Calculated properties

| Crystal | Symmetry | Theory | Result |
|---|---|---|---|
| monoclinic Li2 Mn1 S6 Ti2 | #12 | r2SCAN | electron occupation of the 3d subshell per manganese atom 5.3; occupied Mn 3d band center relative to the valence band maximum -3.09 eV; electron occupation of the 3d subshell per titanium atom 2.6; electron occupation of the 3p subshell per sulfur atom 4.8; occupied S 3p band center relative to the valence band maximum -3.34 eV |
| triclinic C10H7BrClNO | #2 | r²SCAN+rVV10 | electron occupation of the 2p subshell per carbon atom 2.7; occupied C 2p band center relative to the valence band maximum -5.24 eV; electron occupation of the 1s subshell per hydrogen atom 0.7; occupied H 1s band center relative to the valence band maximum -6.14 eV; electron occupation of the 2p subshell per oxygen atom 4.3; occupied O 2p band center relative to the valence band maximum -6.09 eV |
| orthorhombic Al1 Au1 Dy1 | #62 | r2SCAN | electron occupation of the 5d subshell per dysprosium atom 2.1; dysprosium 5d band centre (filled states only, Fermi level at zero) -2.53 eV; electron occupation of the 5d subshell per gold atom 9.5; gold 5d band centre (filled states only, Fermi level at zero) -5.47 eV; electron occupation of the 3p subshell per aluminum atom 2.5; aluminum 3p band centre (filled states only, Fermi level at zero) -2.72 eV |
| monoclinic Ir2 La5 Zn5 | #12 | r2SCAN | electron occupation of the 3d subshell per zinc atom 9.9; zinc 3d band centre (filled states only, Fermi level at zero) -7.36 eV |
| rhombohedral F12 I1 Na6 | #148 | r2SCAN | electron occupation of the 5p subshell per iodine atom 1.6; iodine 5p band centre (filled states only, Fermi level at zero) -8.07 eV; electron occupation of the 2p subshell per fluorine atom 5.6; fluorine 2p band centre (filled states only, Fermi level at zero) -2.31 eV |
| tetragonal Co3 Pt1 | #139 | r2SCAN | electron occupation of the 3d subshell per cobalt atom 7.7; cobalt 3d band centre (filled states only, Fermi level at zero) -2.87 eV; electron occupation of the 5d subshell per platinum atom 9.1; platinum 5d band centre (filled states only, Fermi level at zero) -4.14 eV |
| monoclinic C3 Ga3 Nb4 Ta2 | #15 | r2SCAN | electron occupation of the 5d subshell per tantalum atom 3.9; tantalum 5d band centre (filled states only, Fermi level at zero) -3.54 eV; electron occupation of the 4d subshell per niobium atom 4.1; niobium 4d band centre (filled states only, Fermi level at zero) -3.35 eV; electron occupation of the 4s subshell per gallium atom 1.1; gallium 4s band centre (filled states only, Fermi level at zero) -6.64 eV |
| Ti2CuAu | P4mm | r2SCAN | electron occupation of the 3d subshell per titanium atom 2.9; titanium 3d band centre (filled states only, Fermi level at zero) -1.44 eV; electron occupation of the 3d subshell per copper atom 9.7; copper 3d band centre (filled states only, Fermi level at zero) -3.24 eV; electron occupation of the 5d subshell per gold atom 9.6; gold 5d band centre (filled states only, Fermi level at zero) -5.42 eV |
| TiFeSi2 | Immm | r2SCAN | electron occupation of the 3d subshell per titanium atom 3.1; titanium 3d band centre (filled states only, Fermi level at zero) -2.30 eV; electron occupation of the 3d subshell per iron atom 7.0; iron 3d band centre (filled states only, Fermi level at zero) -2.58 eV; electron occupation of the 3p subshell per silicon atom 2.9; silicon 3p band centre (filled states only, Fermi level at zero) -4.42 eV |
| triclinic C11H12FIN4O3 | #1 | r²SCAN+rVV10 | electron occupation of the 2p subshell per carbon atom 2.4; occupied C 2p band center relative to the valence band maximum -6.17 eV; electron occupation of the 1s subshell per hydrogen atom 0.6; occupied H 1s band center relative to the valence band maximum -6.77 eV; electron occupation of the 2p subshell per oxygen atom 4.6; occupied O 2p band center relative to the valence band maximum -4.66 eV |
| orthorhombic Ba7 S5 Se1 | #63 | r²SCAN+rVV10 | electron occupation of the 5p subshell per barium atom 6.0; barium 5p band centre (filled states only, Fermi level at zero) -14.55 eV; electron occupation of the 4p subshell per selenium atom 5.4; selenium 4p band centre (filled states only, Fermi level at zero) -3.82 eV; electron occupation of the 3p subshell per sulfur atom 5.4; sulfur 3p band centre (filled states only, Fermi level at zero) -3.78 eV |
| monoclinic O8 Rb1 Ru1 S2 | #12 | r2SCAN | electron occupation of the 4p subshell per rubidium atom 6.0; occupied Rb 4p band center relative to the valence band maximum -9.96 eV; electron occupation of the 4d subshell per ruthenium atom 6.2; occupied Ru 4d band center relative to the valence band maximum -2.30 eV; electron occupation of the 3p subshell per sulfur atom 1.2; occupied S 3p band center relative to the valence band maximum -8.23 eV |
| orthorhombic Ca1 N4 Nb2 | #63 | r2SCAN | electron occupation of the 4d subshell per niobium atom 2.9; occupied Nb 4d band center relative to the valence band maximum -3.79 eV; electron occupation of the 2p subshell per nitrogen atom 4.2; occupied N 2p band center relative to the valence band maximum -2.78 eV |
| rhombohedral Ga1 Sc4 Zn3 | #166 | r2SCAN | electron occupation of the 3d subshell per scandium atom 2.1; scandium 3d band centre (filled states only, Fermi level at zero) -1.65 eV; electron occupation of the 3d subshell per zinc atom 9.9; zinc 3d band centre (filled states only, Fermi level at zero) -7.31 eV; electron occupation of the 4s subshell per gallium atom 1.3; gallium 4s band centre (filled states only, Fermi level at zero) -6.60 eV |
| Tl3Bi2CrTe6 | C2/m | r²SCAN+rVV10 | electron occupation of the 6s subshell per thallium atom 1.9; thallium 6s band centre (filled states only, Fermi level at zero) -5.47 eV; electron occupation of the 6p subshell per thallium atom 1.1; electron occupation of the 6s subshell per bismuth atom 2.0; bismuth 6s band centre (filled states only, Fermi level at zero) -11.14 eV; electron occupation of the 6p subshell per bismuth atom 2.6 |
| monoclinic C1 Sn12 Y20 | #10 | r2SCAN | electron occupation of the 4d subshell per yttrium atom 2.0; yttrium 4d band centre (filled states only, Fermi level at zero) -1.81 eV; electron occupation of the 5s subshell per tin atom 1.3; tin 5s band centre (filled states only, Fermi level at zero) -7.46 eV; electron occupation of the 5p subshell per tin atom 3.2; tin 5p band centre (filled states only, Fermi level at zero) -2.09 eV |
| triclinic O16 P3 V1 Zn6 | #1 | r2SCAN | electron occupation of the 2p subshell per oxygen atom 5.1; occupied O 2p band center relative to the valence band maximum -2.79 eV |
| Na2CaEuF8 | I-4m2 | r2SCAN | electron occupation of the 5d subshell per europium atom 1.0; occupied Eu 5d band center relative to the valence band maximum -2.46 eV; electron occupation of the 4f subshell per europium atom 5.9; occupied Eu 4f band center relative to the valence band maximum -1.60 eV; electron occupation of the 2p subshell per fluorine atom 5.6; occupied F 2p band center relative to the valence band maximum -1.46 eV |
| tetragonal C1 Cu1 O5 Sr2 | #87 | r²SCAN+U | electron occupation of the 3d subshell per copper atom 9.2; occupied Cu 3d band center relative to the valence band maximum -3.70 eV; electron occupation of the 2p subshell per carbon atom 1.4; occupied C 2p band center relative to the valence band maximum -7.39 eV; electron occupation of the 2p subshell per oxygen atom 5.0; occupied O 2p band center relative to the valence band maximum -3.54 eV |
| rhombohedral Ni1 Rh1 Sb2 Ti2 | #160 | r2SCAN | electron occupation of the 3d subshell per titanium atom 2.9; titanium 3d band centre (filled states only, Fermi level at zero) -2.68 eV; electron occupation of the 3d subshell per nickel atom 8.9; nickel 3d band centre (filled states only, Fermi level at zero) -3.25 eV; electron occupation of the 4d subshell per rhodium atom 8.4; rhodium 4d band centre (filled states only, Fermi level at zero) -3.87 eV |
| rhombohedral Bi1 La3 O6 | #148 | r2SCAN | electron occupation of the 6p subshell per bismuth atom 1.3; occupied Bi 6p band center relative to the valence band maximum -3.87 eV; electron occupation of the 2p subshell per oxygen atom 4.8; occupied O 2p band center relative to the valence band maximum -2.34 eV |
| monoclinic Ca3 Pd2 Si4 | #12 | r2SCAN | electron occupation of the 4d subshell per palladium atom 9.4; palladium 4d band centre (filled states only, Fermi level at zero) -3.69 eV; electron occupation of the 3p subshell per silicon atom 3.3; silicon 3p band centre (filled states only, Fermi level at zero) -2.81 eV |
| orthorhombic Ag3 La3 Y2 | #71 | r2SCAN | electron occupation of the 5d subshell per lanthanum atom 2.3; lanthanum 5d band centre (filled states only, Fermi level at zero) -1.51 eV; electron occupation of the 4f subshell per lanthanum atom 0.1; lanthanum 4f band centre (filled states only, Fermi level at zero) -1.34 eV; electron occupation of the 4d subshell per yttrium atom 2.1; yttrium 4d band centre (filled states only, Fermi level at zero) -0.90 eV |
| trigonal Ce1 Ni1 O8 P2 | #164 | r²SCAN+U | electron occupation of the 3p subshell per phosphorus atom 1.0; occupied P 3p band center relative to the valence band maximum -5.05 eV; electron occupation of the 2p subshell per oxygen atom 5.0; occupied O 2p band center relative to the valence band maximum -2.82 eV |